First-principles data

r²SCAN run on H/Si(100)-(2×1) (1 H per dimer atom, then H → Cl at 3.4 nm⁻²), recoil ejection of SiCl from the surface, outward momentum normal to the surface imparted to the entire SiCl moiety, attached via 3 Si–Si bonds with its Si lying 1.96 Å beneath the topmost atom, 1.18 nm² simulation cell, 0 K (remark: Bader's method divides the host's own bonds unreliably) finished: Bader charge of the kicked Si (before the kick) = 0.63 e, mean Bader charge of the Si bonded to it (before the kick) = 0.25 e